Simulation summary

NiRuAl2 in Fm-3m by r2SCAN → calculated density 7.11 g/cm^3, atomisation energy per atom 5.27 eV/atom, electronic density of states at the Fermi level N(EF) 0.40 per eV per atom
NiMnF6 in R-3 by HSE06 → ΔHf -2.46 eV/atom
Co(OH)2 in Cmc2_1 by r2SCAN+rVV10 → calculated density 4.00 g/cm^3, energy above the convex hull of competing phases 63 meV/atom, atomisation energy per atom 4.14 eV/atom [expt.: Co(OH)2 (β, C6 type, P-3m1): density = 3.81 g/cm³]
Tb3Fe5O12 in Ia-3d by r2SCAN+U (remark: 4f moments left out; the magnetic order is undecided) → max. atomic moment 3.98 μB, net magnetization 0.24 T, E(lowest non-FM order) − E(FM) -191 meV per magnetic atom [expt.: saturation magnetisation = 0.0188 T (garnet, 293 K)]